First-principles data

ScCaNaGeO₅ (Cmme) by r2SCAN => net spin moment 0.00 μB/atom
Ni₆Sr₃As₂P₄ (Immm), (011) face by r2SCAN => meta-GGA (r2SCAN) adsorption energy for *H 0.06 eV, r2SCAN-calculated adsorption energy E_ads for CO -1.24 eV, r2SCAN adsorption energy of H relative to that of CO 1.31 eV
BiCo2SbS2 (P21) by r2SCAN+rVV10 => E_f -0.30 eV per atom
NbPt2Zn (I4/mmm) by r2SCAN (remark: the magnetic order is undecided) => net spin moment 0.18 μB/atom
NaGeSiN3 (Cc) by r2SCAN+rVV10 => bulk elastic modulus 168 GPa
nickel gallium selenide NiGa₂Se₄ (P3̄m1) by r2SCAN+rVV10 => E_f -0.61 eV per atom
barium bismuth telluride BaBi₄Te₄ (P3̄m1), interstitial hydrogen atom by r2SCAN+rVV10 => difference in total cell magnetic moment (with minus without one interstitial H atom) 0.00 μ_B
platinum antimonide Pt₄Sb (I4/m) by PBEsol => D_calc 18.53 g/cm^3, formation energy with respect to competing phases 106 meV per atom, density of states at the Fermi energy 0.82 per eV per atom
Al₁₅Mg₆Li₁₁As₄Se₈S₂₀ (P4̄2m) by r2SCAN => G-modulus 24 GPa, elastic modulus 62 GPa
bismuth titanium oxide Bi₂TiO₅ (Cmc2₁) by HSE06 => calculated smallest direct gap 3.89 eV, calculated band-gap energy (incl. SOC) 3.61 eV
ZnDyAsO (P6₃mc) by HSE06 (remark: 4f levels left out) => calculated electronic band gap 1.95 eV
gallium hafnium nitride GaHf₆N₃ (P2₁/m), neutral missing nitrogen atom, N-rich limit by r2SCAN => formation energy 3.95 eV